First-principles data

Li4H3 [R3m]; rev-vdW-DF2; calculated density: 0.76 g/cm3; E_compound − E_competing phases: 41 meV/atom; density of states at the Fermi energy: 0.07 per eV per atom
tetragonal AsLiMn [P4/nmm]; r2SCAN meta-GGA; calculated density: 4.35 g/cm3; atomisation energy per atom: 3.27 eV/atom [expt.: density 4.02 g/cm³ (LiMnP type, measured density)]
rhombohedral Al2HfMgN4 [R-3m]; r2SCAN meta-GGA; calculated density: 5.87 g/cm3; E_compound − E_competing phases: 171 meV/atom; atomisation energy per atom: 5.79 eV/atom
hexagonal Se4TlZr3 [P-6m2]; DFT (PBEsol); calculated density: 7.21 g/cm3; density of states at the Fermi energy: 0.66 per eV per atom